| Formula | Theory | Remark | Result |
|---|---|---|---|
| Al2O3-MgO-SiO2 glass (molar ratio 37:50.7:12.3) | r2SCAN with HSE06's shift | a learned potential made the glass | calculated optical band gap (Tauc) 5.175 eV; RI at 633 nm 1.653 |
| HfO2-Sc2O3 glass (molar ratio 71:29) | r2SCAN+rVV10 | a learned potential made the glass | minimum thermal conductivity κ_min at 300 K from the Cahill model 1.0 W/m-K; glass-limit thermal conductivity from Cahill's formula for T ≫ ΘD 1.2 W/m-K; speed of sound (longitudinal) 5.43 km/s; transverse speed of sound 2.86 km/s |